Calculated properties

hafnium carbodiimide (P2/m) by r2SCAN+D4 => density ρ 4.01 g/cm^3
Zr2N2ICl (Pmmn) by r2SCAN+rVV10, averaged at 300 K => average hole effective mass 0.51 m₀
PbFCl-type yttrium oxide chloride by DD-r2SCANH with spin-orbit coupling => lowest direct band-to-band transition energy minus band gap in DD-r2SCANH 0.00 eV
Pt2InSb (P-3m1) by r2SCAN => ρel-ph (T = 300 K, lowest-resistivity direction) 10.69 μΩ cm, ρ_max/ρ_min over crystal directions 4.77, r2SCAN electron-phonon resistivity at 77 K in the Ziman approximation 3.04 μΩ cm, temperature coefficient of the phonon-limited resistivity at 300 K in r2SCAN 0.344 % per K, r2SCAN Drude scattering time τ at 300 K 9.9 fs, unscreened plasma frequency ωp from the r²SCAN functional 5.85 eV
tin monotelluride (R-3m) by vdW-DF-cx => computed Eg 0.00 eV; vs measured: SnTe (NaCl type, Fm-3m): band gap 0.3 eV
Cs2MgSiO4 (I-4) by HSE06, on the structure from r2SCAN => ε∞ (HSE06) 2.88
CsGeH3 (Cm) by r2SCAN+rVV10 => V/N 22.2 A^3/atom
HfSnN2 (P4/nmm) by HSE06 => computed Eg 0.80 eV
NaRh2As2 (I4/mmm) by r2SCAN => magnetization M 0.00 μ_B/atom
Sr3W2O9 (R-3c) by r2SCAN => ΔEf -2.87 eV atom⁻¹
Li2CoCrO4 (P2/m) by r2SCAN+U => computed smallest direct gap 2.33 eV
K2Na2Se3S3 (P1) by r2SCAN+rVV10 => density ρ 3.02 g/cm^3, decomposition energy ΔEd (compound minus competing phases) 21 meV atom⁻¹, cohesive energy Ec 3.02 eV atom⁻¹
TlI3 (R-3m) by r2SCAN, of the electrons alone => birefringence 1.366, optical index n 2.542
LiPd2Ga2 (P-3m1), wavelength: 633, thickness: 10 by PBE => lowest principal plasma energy 6.23 eV, reflectance R at λ = 633 nm 65 %, quasi-static Q_LSPR (−ε1/ε2) at 633 nm 0.85, lightness index L* 78, a* 8, yellowness (b*) 5
ScHfReC3 (P-6m2) by r2SCAN => density ρ 10.85 g/cm^3, decomposition energy ΔEd (compound minus competing phases) 122 meV atom⁻¹, cohesive energy Ec 7.33 eV atom⁻¹, total density of states (TDOS) at EF 0.07 per eV per atom
GaNH2 (P3m1) by HSE06 => computed Eg 4.92 eV
K4Mg4H3F9 (Pm-3n) by r2SCAN => V/N 12.7 A^3/atom
YTiNbO6 (P21/c) by HSE06 => computed smallest direct gap 4.72 eV
La3CuSnS7 (P63) by r2SCAN => optical dielectric constant 6.79, frequency of the lowest Γ-point optical mode 46 cm-1, highest zone-centre phonon wavenumber with the longitudinal-optical (LO) correction 395 cm-1, mean infrared-active phonon frequency 105 cm-1
MgF6 (I4/mmm) by r2SCAN => ε∞ (r2SCAN) 1.84
Ba5SrPtHg2 (I4mm) by r2SCAN => ΔEf -0.52 eV atom⁻¹
BaCd3Te4 (P3121) by r2SCAN+rVV10 => V/N 37.3 A^3/atom
CaMn2N2 (P-3m1) by r2SCAN => V/N 12.6 A^3/atom
Li6BeO4 (Fd-3m) by r2SCAN => V/N 8.0 A^3/atom
CsYTe2 (R-3m) by HSE06 => computed smallest direct gap 2.53 eV
ThHfZr2N4 (R3m) by r2SCAN+rVV10 => density ρ 10.40 g/cm^3, decomposition energy ΔEd (compound minus competing phases) 38 meV atom⁻¹, cohesive energy Ec 7.48 eV atom⁻¹, total density of states (TDOS) at EF 0.29 per eV per atom
Ca2CuH6 (Fm-3m) by r2SCAN (remark: the magnetic order is undecided) => maximum local magnetic moment 0.07 μ_B, magnetization 0.03 T, abs(P(EF)) 12 %, lowest energy among non-FM spin configurations, referenced to FM 1 meV per magnetic atom
Zr2ZnN (Cmcm) by r2SCAN => density ρ 6.97 g/cm^3, decomposition energy ΔEd (compound minus competing phases) 11 meV atom⁻¹, total density of states (TDOS) at EF 0.48 per eV per atom
kesterite-type CZGSe by r2SCAN+rVV10 => density ρ 5.62 g/cm^3, decomposition energy ΔEd (compound minus competing phases) 3 meV atom⁻¹, cohesive energy Ec 3.53 eV atom⁻¹; vs measured: Cu2ZnGeSe4 (tetragonal): density 5.54 g/cm³ (calculated from lattice parameters)
lithium metaantimonate (Pnma) by HSE06 => computed Eg 3.82 eV
CaCuP (P63/mmc) by r2SCAN+rVV10 => principal EFG component Vzz at Cu 11.74 10²¹ V/m², ηQ(Cu) 0.00, nuclear quadrupole resonance (NQR) frequency of copper-63 31.23 MHz, CQ(⁶³Cu) 62.46 MHz
Zr2B2C (R-3m) by PBEsol, Reuss's bound at 300 K => bulk modulus in the Reuss approximation at 300 K calculated with the PBEsol functional 233.2 GPa